GGA-PBEsol run on YSc4GaN6 (P4mm) finished: length of lattice vector a = 3.189 Å, length of lattice vector c = 13.68 Å, density = 5.043 g/cm³, average nearest-neighbour interatomic distance = 2.156 Å, distance from nitrogen to the closest atom in its first coordination shell = 2.027 Å, first-shell N bond distance (max.) = 2.508 Å
GFN1-xTB (tight binding) run on orthorhombic NbW2MoSe8 (Imm2, no. 44), at 1.5 GPa finished: electronic DOS in a window of about ±0.4 eV centered on the Fermi energy = 0.314 states/eV per atom
r²SCAN run on SrCr2As2 (I4/mmm), +1.2% uniaxial strain along [001] (remark: doubtful: it relaxed to a cell whose proportions differ from the given one's by over 8%) finished: net spin moment = 0.0 Bohr magnetons per atom
r2SCAN+rVV10 run on Ti5SSe5Te4 (P3m1) (remark: doubtful: the average over energy may be far from the value at the Fermi level itself, and can even change the other way) finished: electronic DOS in a window of about ±0.4 eV centered on the Fermi energy = 0.361 states/eV per atom
rev-vdW-DF2 run on PtSSe, two-dimensional structure (remark: doubtful) finished: E_vac − E_VBM = 5.7 eV
GGA-PBE run on trigonal ordered Sc0.5Al0.5N (P3m1, no. 156), +2.4% uniaxial strain along [11-20] finished: length of lattice vector a = 3.348 Å, length of lattice vector c = 5.144 Å, density = 3.278 g/cm³, average nearest-neighbour interatomic distance = 1.951 Å, distance from scandium to the closest atom in its first coordination shell = 2.035 Å, first-shell Sc bond distance (max.) = 2.168 Å
GGA-PBEsol run on monoclinic RuNi3Ge4 (Pm, no. 6), +1.2% uniaxial strain along [001] finished: V/N = 14 Å³/atom
vdW-DF run on tetragonal BaPbHf2O6 (P4/mmm, no. 123), -1.6% biaxial strain in the (001) plane finished: electron effective mass = 0.65 m0